Simulation summary

Crystal  System  Method  Remark  C 1s XPS peak position on a Fermi-referenced binding-energy scale calibrated with one measured line [eV]
Co(0001) (clean surface)  C atom (in C8H10O2Ru; bonded to 3 C and Ru; one of 2 alike) of the adsorbed product of the step Ru(dmbd)(CO)3 → Ru(dmbd)(CO)2* + CO* (dmbd = 2,3-dimethylbutadiene), adsorbed at a surface density of 1.19 × 10¹⁴ per cm²  PBEsol ΔSCF on r2SCAN+rVV10 geometries  its lab check passed, but had no case like this; the product may have lower forms; a charge-transfer final state, so the main line may lie higher  284.72